Compound & Space group & Functional & Result \\
\hline
Be$_9$Nb$_2$Hf & #166 & r2SCAN & occupation n_5d per Hf atom 2.8; Hf 5d-band center vs. E$_F$ (occupied states) -1.98 eV; occupation n_4d per Nb atom 4.1; Nb 4d-band center vs. E$_F$ (occupied states) -1.52 eV \\
PbNa$_2$P$_4$O$_{12}$ & #125 & r2SCAN & electric field gradient (EFG) V$_{zz}$ at phosphorus nuclei -8.08 ×10²¹ V/m²; EFG asymmetry parameter η at the P site 0.59 \\